First-principles data

GGA-PBEsol run on yttrium scandium indium nitride (YScIn2N4) (space group #123) (remark: doubtful) finished: lowest optical phonon frequency at Γ (imaginary shown as negative) = -118.2 cm⁻¹
DFT-LDA run on In4BAs4Sb (space group #160) finished: volume = 26.0 Å^3/atom
r²SCAN run on titanium telluride (TiTe2) (space group #186), (0001) plane strained biaxially by +4.5% finished: electronic DOS in a window of about ±0.2 eV centered on the Fermi energy = 0.495 states/eV per atom
MACE-MPA-0 (machine-learned potential) run on ordered Sc0.5In0.5ZrN2 (space group #65) finished: E_f = -1.20 eV per atom
MACE-MPA-0 (machine-learned potential) run on CaMgTl2Br3Cl3 (space group #1) finished: Hill-averaged shear modulus G_H = 10.24 GPa, Hill-averaged Young's modulus = 26.77 GPa, highest zone-center phonon frequency of the computed cell = 264.3 cm⁻¹, enthalpy of mixing ΔH_mix from the R-3 end members CaMgTl2Cl6 and CaMgTl2Br6 = -3.302 meV/atom, ν_VRH = 0.307, polycrystalline longitudinal elastic wave velocity v_l = 2.867 km s⁻¹
r²SCAN run on barium palladium indium silicide (BaPdInSi2) (space group #107) finished: intrinsic resistivity at 300 K = 36.6 μΩ-cm
PBEsol+DMFT run on sodium titanium chromium sulfide (Na2TiCrS4) (space group #10), same cell size and shape as Na2TiCrSe4 finished: long-time d-shell moment in the paramagnet (maximum over sites) = 3.434 μ_B, largest unscreened (instantaneous) d-shell local moment = 3.614 μ_B
GGA-PBEsol run on Sr-Ni-Cu-Al compound SrNiCuAl (space group #160) finished: incompressibility = 64 GPa
r²SCAN run on thallium tin lead telluride (Tl2SnPbTe3) (space group #8) finished: crystal density = 7.340 g/cm³, average nearest-neighbor distance = 3.057 Å, unit cell dimension a = 15.29 Å, unit-cell parameter b = 4.610 Å, unit-cell parameter c = 7.176 Å, cell angle beta (conventional cell) = 91.98 degrees
r²SCAN run on Rh-Pt-Sn compound RhPt2Sn (space group #123) finished: E_f = -0.38 eV per atom
vdW-DF3-opt2 run on yttrium palladium phosphide (YPdP) (space group #194) (remark: without LO-TO splitting) finished: highest Γ-point phonon frequency = 316 cm⁻¹
PET-OMat-S (machine-learned potential) run on ordered Mg0.5Cd0.5SnSb0.5As1.5 (space group #8) finished: incompressibility = 42 GPa
r²SCAN run on Ba2GaTaO6 (space group Fm-3m) finished: theoretical E_g (direct) = 4.457 eV
GGA-PBEsol run on In-Tl compound InTl2 (space group #139) finished: electronic DOS in a window of about ±0.2 eV centered on the Fermi energy = 0.444 states/eV per atom, average electron speed at the Fermi level = 9.641 10⁵ m/s
DFT-LDA run on Al3As2Sb (space group #44), (010) plane strained biaxially by +3% finished: theoretical E_g (direct) = 0.888 eV
PET-OMAD-S (machine-learned potential) run on cubic BN, +3.6% [001] uniaxial strain, lateral dimensions fixed finished: strain energy E_s = 16.60 meV/atom, uniaxial stress (tension positive) = 24.97 GPa